Calculated properties

polar orthorhombic (Pca21) ZrO2 with N on 1.56% of the anion sites and Cl on 1.56% of the anion sites, stress-free, Zr32O62NCl cell
functional: r²SCAN+rVV10
mean Born effective charge of Zr: 5.36 e
mean Born effective charge of O: -2.69 e
mean Born effective charge of N: -3.27 e
mean Born effective charge of Cl: -1.18 e